{"formula": "Al1 N1", "xc": "r2SCAN+D3(BJ)", "Voigt–Reuss–Hill shear modulus [GPa]": 133.1, "aggregate Young's modulus Y (VRH) [GPa]": 330.9, "elastic stiffness coefficient c11 [GPa]": 413.0, "elastic stiffness coefficient c12 [GPa]": 142.3, "elastic stiffness coefficient c13 [GPa]": 108.6, "elastic stiffness coefficient c33 [GPa]": 386.8, "lab value": "shear modulus = 137 GPa (ceramic, 298 K), Young's modulus = 330 GPa (commercial ceramic), C11 = 410 GPa (wurtzite, 300 K), C12 = 140 GPa, C13 = 100 GPa (wurtzite, 300 K), C33 = 390 GPa (wurtzite, 300 K)"}
{"formula": "Cd2 Se1 Te1", "sg": "P-4m2, tetragonal", "xc": "GGA-PBEsol", "Voigt–Reuss–Hill shear modulus [GPa]": 14.70, "aggregate Young's modulus Y (VRH) [GPa]": 39.88, "ΔE_mix vs. F-43m CdTe and F-43m CdSe [meV atom⁻¹]": 13.55, "Poisson's ratio (Voigt–Reuss–Hill average)": 0.356, "polycrystalline longitudinal elastic wave velocity vl [km s⁻¹]": 3.388, "polycrystalline transverse sound velocity [km s⁻¹]": 1.600}
{"formula": "Al2Ga2P3As", "sg": "Amm2", "xc": "PET-OMat-S (machine-learned potential)", "Voigt–Reuss–Hill shear modulus [GPa]": 45.43, "aggregate Young's modulus Y (VRH) [GPa]": 113.3, "Poisson's ratio (Voigt–Reuss–Hill average)": 0.247, "calculated Vickers hardness (empirical relation) [GPa]": 6.860, "polycrystalline longitudinal elastic wave velocity vl [km s⁻¹]": 6.230, "polycrystalline transverse sound velocity [km s⁻¹]": 3.612}
{"formula": "Cd3HgZnTe5", "sg": "P1", "xc": "Stillinger-Weber (force field)", "Voigt–Reuss–Hill shear modulus [GPa]": 18.81, "aggregate Young's modulus Y (VRH) [GPa]": 49.46, "maximum zone-centre phonon frequency ω_max of the modelled cell [1/cm]": 255.8, "ΔE_mix vs. Cm Cd4ZnTe5 and Cm Hg4ZnTe5 [meV atom⁻¹]": 0.002}
{"formula": "Zr2Sn2S7Se", "sg": "P3m1", "xc": "PBE+D3(BJ)", "Voigt–Reuss–Hill shear modulus [GPa]": 22.90, "aggregate Young's modulus Y (VRH) [GPa]": 57.18, "elastic stiffness coefficient c11 [GPa]": 128.0, "elastic stiffness coefficient c12 [GPa]": 30.43}
{"formula": "Al3 As2 P1", "sg": "Cmc2_1, orthorhombic", "xc": "PET-OMat-S (machine-learned potential)", "Voigt–Reuss–Hill shear modulus [GPa]": 42.17, "aggregate Young's modulus Y (VRH) [GPa]": 105.7, "maximum zone-centre phonon frequency ω_max of the modelled cell [1/cm]": 414.7, "ΔE_mix vs. P63mc AlP and P63mc AlAs [meV atom⁻¹]": 1.163}
{"formula": "C3 Nb1 Ta1 Ti1", "sg": "P3m1, trigonal", "xc": "PET-OMat-S (machine-learned potential)", "Voigt–Reuss–Hill shear modulus [GPa]": 175.3, "aggregate Young's modulus Y (VRH) [GPa]": 435.4, "elastic stiffness coefficient c11 [GPa]": 510.3, "elastic stiffness coefficient c12 [GPa]": 159.7, "elastic stiffness coefficient c13 [GPa]": 178.8, "elastic stiffness coefficient c33 [GPa]": 471.8}
{"formula": "Ge1 Ni2 Si1", "sg": "Pmn2_1, orthorhombic", "xc": "SevenNet-0 (machine-learned potential)", "Voigt–Reuss–Hill shear modulus [GPa]": 31.21, "aggregate Young's modulus Y (VRH) [GPa]": 87.51}
{"formula": "C6 Nb1 Ta2 V3", "sg": "P-6, hexagonal", "xc": "PET-OMAD-S (machine-learned potential)", "Voigt–Reuss–Hill shear modulus [GPa]": 111.4, "aggregate Young's modulus Y (VRH) [GPa]": 292.3, "elastic stiffness coefficient c11 [GPa]": 382.6, "elastic stiffness coefficient c12 [GPa]": 210.3, "elastic stiffness coefficient c13 [GPa]": 145.2, "elastic stiffness coefficient c33 [GPa]": 572.4}
{"formula": "Cd3HgTe4", "sg": "P-43m", "xc": "GGA-PBEsol", "Voigt–Reuss–Hill shear modulus [GPa]": 13.86, "aggregate Young's modulus Y (VRH) [GPa]": 37.42, "ΔE_mix vs. F-43m HgTe and F-43m CdTe [meV atom⁻¹]": 3.371, "Poisson's ratio (Voigt–Reuss–Hill average)": 0.350, "polycrystalline longitudinal elastic wave velocity vl [km s⁻¹]": 3.076, "polycrystalline transverse sound velocity [km s⁻¹]": 1.478}
{"formula": "S3 Se1 Sn2", "sg": "R-3m, rhombohedral", "xc": "GGA-PBE", "Voigt–Reuss–Hill shear modulus [GPa]": 23.23, "aggregate Young's modulus Y (VRH) [GPa]": 57.35, "ΔE_mix vs. Fd-3m SnS2 and Fd-3m SnSe2 [meV atom⁻¹]": 2.074, "Poisson's ratio (Voigt–Reuss–Hill average)": 0.235, "polycrystalline longitudinal elastic wave velocity vl [km s⁻¹]": 3.858, "polycrystalline transverse sound velocity [km s⁻¹]": 2.272}
{"formula": "LuSc5Ta2O14", "sg": "C2", "xc": "MACE-MPA-0 (machine-learned potential)", "Voigt–Reuss–Hill shear modulus [GPa]": 81.64, "aggregate Young's modulus Y (VRH) [GPa]": 206.8, "maximum zone-centre phonon frequency ω_max of the modelled cell [1/cm]": 909.1, "ΔE_mix vs. C2221 Lu3TaO7 and C2221 Sc3TaO7 [meV atom⁻¹]": -10.24, "Poisson's ratio (Voigt–Reuss–Hill average)": 0.267, "polycrystalline longitudinal elastic wave velocity vl [km s⁻¹]": 6.440}